| compound | space group | system | functional | result |
|---|---|---|---|---|
| CsCl-type MgRh | Pm-3m | (110) surface, 6.6 Å film | rVV10 | density of states within about 0.2 eV of the Fermi level 0.927 states/eV per atom |
| TaRu2Al | P4/mmm | Nb substituting for Ta, 1 in 8 | PBE | substitution energy 0.3 eV |
| Si4C3Ge | Pmm2 | neutral Ge-on-Si antisite (next to 2 C), 32-atom cell | LDA | density of states within about 0.4 eV of the Fermi level 0.085 states/eV per atom |
| HfPtSe2Te2 | P3m1 | neutral Te interstitial, 24-atom cell | optB88-vdW | density of states within about 0.4 eV of the Fermi level 0.327 states/eV per atom |